Computed values

r2SCAN+U run on Ti3LaO6 (P21/c) (remark: the magnetic order is undecided) finished: largest atomic moment = 0.66 μB, lead of parallel spins over the best other order = -23 meV per magnetic atom
r2SCAN run on GaCoBaN2 (P21) finished: volume = 17.6 Å³/atom